Calculated properties

Task: estimate the r2SCAN + transition-state theory result for an H-occupied O vacancy in amorphous In-Si oxide with In:Si = 5:1 (mean of the values at the individual sites) (remark: a learned potential made the glass; not checked against measurements; in r2SCAN it would probably ionise first at some sites).
Answer: base-10 logarithm of the transition-state-theory rate (per second) of the lowest-barrier H hop between metal neighbors, q = +1, 100 °C -4.7, base-10 logarithm of the transition-state-theory rate (per second) of the lowest-barrier H hop between metal neighbors, q = +1, 250 °C 0.4 and base-10 logarithm of the transition-state-theory rate (per second) of the lowest-barrier H hop between metal neighbors, q = +1, 400 °C 3.3